[rev-vdW-DF2] Co_4 on α-cristobalite SiO2(101) with 4.9 Cl/nm², lowest form found, unreacted with the surface (remark: the same calculation in r2SCAN+rVV10 missed its lab check; may include a change of the surface itself; a lower flat form between the capping groups may have been missed; a much lower form may have been missed; rests on an intact structure that is metastable against reacting with the surface; the flat form may be barely stable, or a saddle): E/atom above the bulk metal = 2.77 eV, average binding energy per atom of the supported cluster, free-atom reference (positive = bound) = 2.40 eV, splitting energy into 2-atom + 2-atom adsorbed clusters = 3.27 eV
[harmonic transition-state theory on RPBE//rev-vdW-DF2] surface reaction C2H2* → CHC* + H* on the (110) face of CsCl-type RuSi with mixed Ru–Si termination and 9.3 preadsorbed SiCl per nm², 0.97 nm² cell (remark: the layer has a lower arrangement that the search missed; the surface itself rearranges; the layer rearranges into a lower form than its reference): log10 of the unblocked reaction probability per gas-surface encounter at 300 °C (no blocking by the layer) = -18.1
[LAK on r2SCAN geometries] non-crystalline Ga-Zn oxide of metal composition Ga:Zn = 5:1, Ga atom (bonded to 4 O; 3.09 Å from the defect) at an O vacancy (charge +2; the missing O was bonded to 3 Ga; nearest metals Ga at 2.2 Å, Ga at 2.5 Å, Ga at 2.6 Å, Ga at 3.1 Å and Zn at 3.1 Å) (remark: such values missed their lab check; a learned potential made the glass): C_Q(⁷¹Ga) = 13.4 MHz
[PBE0-D3(BJ)/SMD//B3LYP-D4] Hf–O cleavage reaction Hf(OSiH3)2(OH)–OSiH3 + H2O2 in water (hafnium silicate cluster model, O–O bond unbroken), 3 further explicit waters, etchant at 1 mol/L, a path on which the metal first binds the new group (remark: this method missed its lab check; includes the metal's uptake of water; the metal may hold too few waters; forms with a further bridge, which can be much lower, were left out): ΔG of the product complex vs. separated reactants (25 °C) = -12.6 kJ mol⁻¹
[collision-limit rate theory on CCSD(T)//ωB97X-D3(BJ)] homogeneous gas reaction in which Ga(C2H5)F2 and Zn(C2H5)2 swap ligands to yield Ga(C2H5)2F and Zn(C2H5)F (remark: not checked against measurements; no saddle was found, and the real rate may be far lower; the pair may be trapped as a complex): log10 of the upper-bound bimolecular rate constant in cm³/(molecule·s) at 100 °C (high-pressure limit) = -9.6, log10 of the upper-bound bimolecular rate constant in cm³/(molecule·s) at 200 °C (high-pressure limit) = -9.6, log10 of the upper-bound bimolecular rate constant in cm³/(molecule·s) at 300 °C (high-pressure limit) = -9.6, log10 of the upper-bound bimolecular rate constant in cm³/(molecule·s) at 400 °C (high-pressure limit) = -9.7
[harmonic transition-state theory on r2SCAN+rVV10//rev-vdW-DF2] reaction SiH3Cl* → SiH3* + Cl* on Si-terminated PtSi(011) (axes b < a < c) precovered with 6.3 Cl per nm², 1.58 nm² cell (remark: the same calculation in rev-vdW-DF2 missed its lab check on clean surfaces' barriers; the surface itself rearranges): log10 of the rate constant of the forward reaction in s⁻¹ at 200 °C = -9.5, log10 of the rate constant of the forward reaction in s⁻¹ at 300 °C = -5.9, log10 of the rate constant of the forward reaction in s⁻¹ at 400 °C = -3.3, log10 of the unblocked reaction probability per gas-surface encounter at 300 °C (no blocking by the layer) = -19.4
[DFT-r2SCAN] AlAs, substitutional Sn impurity at the Al site, charge +1, atom: As with 3 Al at 2.47 Å and 1 Sn at 2.60 Å, 2.6 Å from the defect: QTAIM atomic charge of As in the ground state = -1.57 e, Bader charge difference Δq of As (defective minus pristine crystal) = 0.42 e
[LAK on r2SCAN geometries] α-Ga2O3 (R-3c) with Cl/(Cl+O) = 2.08% (1.3×10²¹ cm⁻³), periodic array of neutral dopants, at the undoped r2SCAN lattice, no spin-orbit coupling (remark: not checked against measurements): Fermi level position with respect to the conduction band edge (E_F − E_c) = 1.248 eV
[DD-PBE0 on HSE06 geometries] AlN, substitutional Sc impurity at the Al site next to an Al monovacancy, charge 0, spin 3/2, about Cs symmetry, nucleus: N with 3 Al at 1.87 to 1.89 Å, with the most spin, mean of 2 alike: ¹⁴N isotropic hyperfine coupling constant = 10.1 MHz, axial part b of the ¹⁴N hyperfine interaction (A∥ = a_iso + 2b) = 11.5 MHz, ¹⁴N nuclear quadrupole coupling constant = 5.02 MHz, net spin within the atom's Voronoi cell = 0.758 electrons
[RPBE on r2SCAN geometries] Mo3Si [No. 223], vacancy-mediated In diffusion, on Mo's site, paired with a vacancy of Mo (remark: not checked against measurements; an upper bound; activation energies built on it missed their lab check): migration energy for three-dimensional diffusion = 3.26 eV, E_saddle,max (solute hops) − E_min (solute–vacancy pair) = 2.97 eV
[r2SCAN + one-dimensional multiphonon theory with HSE06 coupling] ZnO, substitutional In impurity at the Zn site next to a Zn monovacancy, net spin 1 μB at charge 0 and 0 μB at charge -1 (remark: near or past the s-wave limit, so it only shows fast capture; depends on where the coupling is taken; such values missed their lab check badly, and real capture can be far faster): direct nonradiative multiphonon hole capture cross section at T = 300 K, initial charge state -1 = 2.2e-13 cm²
[DFT-r2SCAN] HfC [No. 225], tin impurity atoms dissolved, rich limits set by the pure elements or spontaneous vacancies, ignoring other compounds (remark: this method missed its lab check): equilibrium activation energy Q for diffusion via C vacancies in the Hf-rich limit, measured from its lowest-energy site = 3.78 eV, equilibrium activation energy for diffusion by the C vacancy mechanism, relative to its most stable site (C-rich limit) = 8.11 eV
[DFT-r2SCAN] B-Nb2O5 [No. 15], substitutional Bi impurity at the Nb site: QTAIM charge of the Bi atom with the defect in the 0 charge state = 2.71 e, QTAIM charge of the Bi atom with the defect in the -2 charge state = 2.11 e
[rev-vdW-DF2] reaction RuCp2* → Ru(cyclo[CCHCHCHCH])(Cp)* + H* on Ru(10-15) precovered with 11.8 H per nm², 1.69 nm² cell (remark: this method missed its lab check on clean surfaces' barriers): transition-state level on the energy profile, with the gas-phase reactant as zero = -1.79 eV
[harmonic transition-state theory on rev-vdW-DF2] the reaction Ni(iPr-amd)2* → Ni(CH3CH(CH3)NC(CH2)NCH(CH3)CH3)(iPr-amd)* + H* on Ni/Si-terminated NiSi(111) precovered with 3.9 CH3 per nm², 1.54 nm² cell, iPr-amd: N,N'-diisopropylacetamidinate (remark: this method missed its lab check on clean surfaces' barriers; the surface itself rearranges; the layer rearranges into a higher form than its reference, and a lower one may exist; may be too fast, as any rise to the separated fragments isn't counted): log10 of the unblocked reaction probability per gas-surface encounter at 300 °C (no blocking by the layer) = -14.2
[HSE06 on r2SCAN geometries] InGaZnO4 quenched into the amorphous state at 270 K ps⁻¹, O atom (neighbours Ga at 1.87 Å (which has 4 O), In at 2.15 Å (4 O), In at 2.21 Å (6 O), In at 2.54 Å (6 O); 3.45 Å from the defect) at an O vacancy holding one H (charge 0; as H on metal; the missing O was bonded to 1 In, 1 Ga and 2 Zn; nearest metals Ga at 1.8 Å, Zn at 1.9 Å, Zn at 2.2 Å, In at 2.4 Å and Zn at 3.4 Å) (remark: not checked against measurements; a learned potential made the glass; it may ionize in a larger cell; this form is never the stable one in HSE06): ¹⁷O isotropic hyperfine coupling constant = -66.1 MHz, ¹⁷O hyperfine principal value (smallest in magnitude) = -57.6 MHz, intermediate-magnitude ¹⁷O A-tensor principal component = -58.1 MHz, largest-magnitude principal value of the ¹⁷O hyperfine tensor = -82.6 MHz